Simulation summary

a (111̄)-oriented Rb₂NdP₅O₁₅ surface (space group Cc) was studied in DFT-r2SCAN, where its surface energy equals 0.60 J/m2.

HoWB₄ (space group Pbam) was studied in DFT-r2SCAN, where its shear modulus equals 209 GPa and its Young's modulus equals 482 GPa.

AgAsO₄ (space group C2/c) was studied in DD-r2SCANH with spin-orbit coupling, where its excess of the least direct gap over the band gap by DD-r2SCANH equals 0.02 eV.

Within Boltzmann equation in r2SCAN+rVV10, with S's mass set to 79, Ba₃CeS₇ (space group Imm2) (temperature: 300, mass of: S, mass: 79.0) is found to have a share of the lattice thermal conductivity that is tunnelling between modes at 300 K by the Boltzmann equation in r2SCAN, with one element's mass changed of 6.55 %, a share of the heat-carrying phonons' scattering that is by four-phonon collisions at 300 K by the Boltzmann equation in r2SCAN, with one element's mass changed of 6.7 %, a free path beyond which half of the heat is carried at 300 K by the Boltzmann equation in r2SCAN, with one element's mass changed of 30.3 nm, a lattice thermal conductivity along a at 300 K by the Boltzmann equation in r2SCAN, with one element's mass changed of 2.23 W/(m K), a lattice thermal conductivity along b at 300 K by the Boltzmann equation in r2SCAN, with one element's mass changed of 1.96 W/(m K) and a lattice thermal conductivity along c at 300 K by the Boltzmann equation in r2SCAN, with one element's mass changed of 1.53 W/(m K).

Within DFT-r2SCAN, Ca₂ZrO₄ (space group Pbca) (temperature: 300) is found to have a lattice thermal conductivity in its best direction at 300 K by the Boltzmann equation in r2SCAN of 5.21 W/(m K), a mean lattice thermal conductivity with one isotope of each element at 300 K by the Boltzmann equation in r2SCAN of 4.81 W/(m K), a share of the heat-carrying phonons' scattering that is by four-phonon collisions at 300 K by the Boltzmann equation in r2SCAN of 8.1 %, a free path beyond which half of the heat is carried at 300 K by the Boltzmann equation in r2SCAN of 24.6 nm, a lattice thermal conductivity along a at 300 K by the Boltzmann equation in r2SCAN of 5.21 W/(m K) and a lattice thermal conductivity along b at 300 K by the Boltzmann equation in r2SCAN of 4.51 W/(m K).

Within DFT-r2SCAN, a (112̄0)-oriented LiMgIn surface (space group P6₃/mmc) is found to have a surface energy of 0.66 J/m2.

a (011)-oriented Cu₂MoO₄ surface (space group Fddd) was studied in r2SCAN+U, where its ionization potential equals 5.92 eV.

Within r2SCAN+rVV10, Sr(SH)Br (space group P6₃mc) is found to have a volume of 28.4 Å³/atom.

GeSeS (space group I212121) was studied in r2SCANh, where its electronic permittivity equals 5.59, its lowest optical vibration at Γ equals 60 cm⁻¹ and its highest vibration at Γ, with the longitudinal shift equals 412 cm⁻¹.

W₂TeS₃ (space group P3m1) was studied in r2SCAN+rVV10, where its lattice thermal conductivity along a at 300 K by the Boltzmann equation in r2SCAN equals 90.35 W/(m K), its lattice thermal conductivity along b at 300 K by the Boltzmann equation in r2SCAN equals 90.35 W/(m K), its lattice thermal conductivity along c at 300 K by the Boltzmann equation in r2SCAN equals 1.27 W/(m K), its free path beyond which half of the heat is carried at 300 K by the Boltzmann equation in r2SCAN equals 228.0 nm, its mean lattice thermal conductivity with one isotope of each element at 300 K by the Boltzmann equation in r2SCAN equals 73.35 W/(m K) and its share of the heat-carrying phonons' scattering that is by four-phonon collisions at 300 K by the Boltzmann equation in r2SCAN equals 4.5 %.

Within DFT-r2SCAN, Er₅Si₃ (space group P6₃/mcm) (remark: 4f levels left out) is found to have a calculated band gap of 0.00 eV.

Ni3(AsO4)2 (space group Cmce) was studied in Boltzmann equation in r2SCAN+U (remark: without scattering by spins), where its ratio of the lattice thermal conductivity in r2SCAN+U at 300 K in the best direction to that in the worst equals 1.28, its lattice thermal conductivity in r2SCAN+U at 300 K in the worst direction equals 13.02 W/(m K) and its mean lattice thermal conductivity at 300 K by the Boltzmann equation in r2SCAN+U equals 14.84 W/(m K).

Ba3Te2O9 (space group R-3c) was studied in r2SCAN+rVV10, where its shear modulus equals 28 GPa and its Young's modulus equals 75 GPa.

Y₅ZnS₄ (space group I4/m) was studied in DFT-r2SCAN, where its formation energy equals -1.91 eV/atom.

Pb2O3 (space group P21/c) was studied in DFT-r2SCAN, where its formation energy equals -1.10 eV/atom. In the lab, it shows a formation enthalpy of -491.7 kJ/mol (298 K).

Within DFT-r2SCAN, La3TlO (space group Pm-3m) is found to have a ratio of the second-greatest to the greatest of the three principal plasma energies of 1, a share of sunlight that a flat surface absorbs of 42 %, a transmittance of daylight through a film 200 nm thick of 0.00 %, a plasmonic quality −ε1/ε2 at 555 nm of 0.24, a reflectance at 555 nm of 54 % and a contrast of the reflectance between polarisations at 555 nm of 0 points.

Within strained cells' stresses (r2SCAN+rVV10), TlIn₅S₇ (space group P2₁/m) is found to have a longitudinal modulus, as AMSET was given it of 82 GPa.

Within DFT-r2SCAN, Mn5Si3-type Zr5Si3 (space group P63/mcm) is found to have a magnetic moment of 0.00 μB/atom.

LaPd₃In₆ (space group Pmmn) was studied in DFT-r2SCAN, where its calculated band gap equals 0.00 eV.

Au₄SnO₄ (space group P4₂/n) was studied in DFT-r2SCAN, where its density equals 10.47 g/cm³, its energy above competing phases equals 295 meV/atom and its cohesive energy equals 3.53 eV/atom.

a (101)-oriented CuCdAlTe₃ surface (space group Cc) was studied in DFT-r2SCAN, where its surface energy equals 0.36 J/m2.

AgCuHgSiSe₄ (space group I4̄) was studied in MPB, on r2SCAN with the gap of HSE06, where its least pitch of two waveguides at 1550 nm equals 1192 nm.

LaZnPO (space group P4/nmm) was studied in DFT-HSE06, where its magnetic moment equals 0.00 μB/atom.

The (210) surface of Cd4BeSe5 (space group I-4) was studied in r2SCAN+rVV10, where its surface energy equals 0.50 J/m2.